Calculated properties

Within optPBE-vdW, C substituting for O (5-fold site) in MgCu2O3 (Pmmn) (8.33% C) is found to have a mean density of states in a window of roughly ±0.4 eV centred on EF of 0.308 states/eV per atom. IrCo6Ni5 (Immm) was studied in r2SCAN meta-GGA, where its atomic volume equals 11 Å^3/atom. Within DFT (PBEsol), Sc2YN3 (Cmcm) is found to have a calculated band gap of 0.4 eV. A (1 1 0) slab of RhCrHf2 (P4/mmm) (slab thickness = 6.8 Å) was studied in DFT (PBEsol), where its mean density of states in a window of roughly ±0.2 eV centred on EF equals 0.873 states/eV per atom, its spin polarisation near the Fermi level equals -35.91 % and its max. atomic spin moment ms equals 2.536 μB. Within r2SCAN meta-GGA, the (001) surface of TaNO (C2/m) (19.2 Å film) is found to have a valence band maximum below the vacuum level of 6.3 eV. A neutral As vacancy (next to 2 Ni, 2 Pd and 3 Zr) in Zr3PdNi3As4 (Pm) (33-atom cell, from the pure elements) was studied in DFT (PBEsol), where its energy of formation equals 3.2 eV. Within HISS, ordered GaP0.125As0.875 (P2) is found to have a calculated widest band gap in the vicinity of the Fermi level of 1.902 eV and a calculated E_LUMO − E_HOMO of 1.902 eV. Within r2SCAN+SOC, a (11-20) slab of WNb2ZrN4 (P3m1) (slab thickness = 7.4 Å) is found to have a mean density of states in a window of roughly ±0.2 eV centred on EF of 0.397 states/eV per atom. Within HSE06 hybrid DFT, a (010) film of AgInTiS3 (about 8 Å thick (on the ordered crystal's own axes), with Hg for the outermost In) is found to have a calculated band gap of 0.0 eV. Within r2SCAN meta-GGA, Fe5O8 (C2/m) is found to have a unit-cell parameter a of 10.10 Å, a unit-cell parameter b of 5.532 Å, a lattice parameter c of 4.879 Å, a D_calc of 5.228 g cm⁻³, a mean nearest-neighbour distance of 1.900 Å and a β angle of the conventional unit cell of 108.4 degrees. Within DFT (PBEsol), a (0 0 1) slab of NiPd4Fe4 (I4/mmm) (slab thickness = 7.2 Å) is found to have a vacuum work function of 4.7 eV. Within MACE-MPA-0 (machine-learned potential), a neutral Ca-on-Au antisite in CaAu2In (Fm-3m) (32-atom cell, from the pure elements) is found to have an energy of formation of 0.3 eV. Li substituting for Mo in α-MoB2 (P6/mmm) (1 in 18) was studied in HSE06 hybrid DFT, where its mean density of states in a window of roughly ±0.4 eV centred on EF equals 0.363 states/eV per atom. Mo_Hf (3-fold site) in Co2Hf5Sb (Fmmm) (1 of 20 replaced) was studied in PET-OMAD-S (machine-learned potential), where its ΔE_sub equals 1.1 eV. Au substituting for Ag (next to 4 Ag, 5 Co and 3 Cu) in Co2Ag2Cu3 (Cm) (1 in 10) was studied in DFT (PBEsol), where its mean density of states in a window of roughly ±0.4 eV centred on EF equals 0.736 states/eV per atom, its spin polarisation near the Fermi level equals -57.08 %, its cell spin magnetic moment equals 15.83 μB and its max. atomic spin moment ms equals 1.660 μB. Al3PdLa3Si2 (P31m) was studied in MS-PBEl, where its mean density of states in a window of roughly ±0.4 eV centred on EF equals 0.458 states/eV per atom. TlGeSbBr6 (P312) was studied in HSE06 hybrid DFT, where its atomic volume equals 37 Å^3/atom. A (0 0 1) slab of Pd4Ti3 (I4/mmm) (slab thickness = 10.2 Å) was studied in MS-PBEl, where its mean density of states in a window of roughly ±0.2 eV centred on EF equals 1.042 states/eV per atom. Within HSE06 hybrid DFT, AgCo2Nb4 (Cmmm) is found to have a calculated band gap of 0.0 eV. Cs2SiH6 (Fm-3m) was studied in DFT (PBEsol), where its conduction-band effective mass equals 0.43 m0. Within r2SCAN meta-GGA, a (100) film of SrScSn (about 7 Å thick (on the ordered crystal's own axes)) is found to have a mean density of states in a window of roughly ±0.2 eV centred on EF of 1.440 states/eV per atom. Cu substituting for Mo in scheelite-type SrMoO4 (I41/a) (1 in 4) was studied in CAM-B3LYP, where its calculated E_LUMO − E_HOMO equals 5.624 eV, its cell spin magnetic moment equals 5 μB and its max. atomic spin moment ms equals 0.879 μB. Cl_Te in a sheet of ZrTe (1 of 18 replaced) was studied in DFT (PBEsol), where its calculated E_LUMO − E_HOMO equals 0.000 eV. W4TiSi10 (I4/mmm) was studied in PET-OMat-S (machine-learned potential), where its bulk elastic modulus equals 194 GPa.